Computed values

1. TlAgS in P4/nmm, no. 129: DFT-r2SCAN magnetic moment 0.00 μ_B/atom